With PBEsol, we obtain for Ca2MgSe3 (#71) a formation energy of -1.76 eV per atom.